Computed values

BaPd₅Ga₂ intermetallic [Immm, orthorhombic] | PET-OMat-S (machine-learned potential) | mean atomic volume 19.1 Å³ per atom
Co5Pd3 [R3m] | MACE-MPA-0 (machine-learned potential) | mean atomic volume 12.8 Å³ per atom